Crystal & Functional & Activation energy for diffusion of matrix atoms in the solute-covered GB [eV] & Solute concentration in the grain interior [at%] & ΔE (segregation) [eV] & Base-10 logarithm of the lifetime in hours \\
\hline
Cu–Zr alloy (Zr content: 0.09%, crystallite size: 200 nm, grain boundary type: Σ5(100) twist) & our DFT code (PBE) with saddles & 1.07 & 0.054 & -0.913 & 4.22 \\
polycrystalline Cu containing 0.15% Nb (grain size 90 nm, Σ5(310) boundaries) & VASP (PBEsol) with Borisov's relation & 1.36 & 0.025 & -1.38 & 5.26 \\